First-principles data

DFT (r2SCAN) run on La5Si3 (space group C2/m), (010) surface finished: γ_surf = 0.9 J/m²
DFT (r2SCAN) run on Zr₂CoCuSn₂ (space group I4̄2d), (1 1 1) facet, without spin polarization (remark: may be polar) finished: γ_surf = 1.9 J/m²
DFT (r2SCAN) run on LaAu2In3 (space group C2/m), (31-1) surface (remark: perhaps lowered by a distortion) finished: γ_surf = 0.8 J/m²
DFT (r2SCAN) run on Y2AgCd (space group P4/mmm), (110) surface finished: γ_surf = 1.1 J/m²
DFT (r2SCAN) run on Ti₅NbC₃ (space group C2/m), (1 0 1̄) facet finished: γ_surf = 2.7 J/m²
r2SCAN+rVV10 run on Au₃Ga(NO₂)₄(NO₃)₁₆ (space group P1̄), (1 1̄ 1) facet finished: γ_surf = 0.3 J/m²
DFT (r2SCAN) run on Fe2Co (space group I4/mmm), (116) surface finished: γ_surf = 2.9 J/m²
DFT (r2SCAN) run on GdYAl₄ (space group F4̄3m), (2 1 1) facet finished: γ_surf = 1.4 J/m²